Simulation summary

| crystal | space group | case | method | work function [eV] |
|---|---|---|---|---|
| Co2Ir | Cm, #8 | (20-1) facet, terminated by 3 Co, with CoIr2 beneath | r²SCAN | 4.71 |
| Tb2CoGa8 | P4/mmm, #123 | (001) facet, TbGa-terminated, with 2 Ga beneath | r²SCAN | 3.52 |
| ZrCuGe2 | P4/nmm | (100) surface, ending in ZrCuGe2 over ZrCuGe2 | r²SCAN | 4.40 |
| Y3ScIn12 | P4/mmm | (001) surface, ending in YIn over 2 In, YIn, 2 In and YIn | r²SCAN | 3.31 |
| NdMgGa | P-62m | (0001) surface, ending in Mg3Ga2 over Nd3Ga | r²SCAN | 3.65 |
| EuPdGa3 | Cmcm, #63 | (110) facet, Ga-terminated, with 2 Ga beneath | r²SCAN | 4.08 |
| TiNiGe | Pnma, #62 | (100) facet, Ti-terminated, with Ni beneath | r²SCAN | 2.93 |
| BaMg4Zn | Pmma, #51 | (101) facet, Mg-terminated, with Ba beneath | r²SCAN | 2.90 |
| LaMg2AuGa | I4mm, #107 | (101) facet, La-terminated, with Mg beneath | r²SCAN | 2.58 |
| ZrAgAl | P-6m2, #187 | (10-10) facet, terminated by a half-occupied layer of Ag, with Zr beneath | r²SCAN | 4.37 |
| CaCu2Ge2 | I4/mmm, #139 | (001) facet, Ca-terminated, with Ge beneath | r²SCAN | 2.67 |
| La2Cu2GeSi | P-6m2, #187 | (0001) facet, CuGe-terminated, with La beneath | r²SCAN | 5.01 |
| half-Heusler YPdBi | - | (100) facet, YBi-terminated, with Pd beneath | r²SCAN | 3.11 |
| CrTa2Se6 | C2/m, #12 | (10-1) facet, terminated by a half-occupied layer of Se, with Se, Ta, a half-occupied layer of Se and Cr beneath | r2SCAN+rVV10 | 5.03 |
| HfZr5N6 | C2/m, #12 | (10-1) facet, HfZr5N6-terminated, with HfZr5N6 beneath | r²SCAN | 2.15 |
| ZrSb2 | Pnnm, #58 | (010) facet, terminated by a half-occupied layer of Sb, with Sb and Sb beneath | r²SCAN | 4.61 |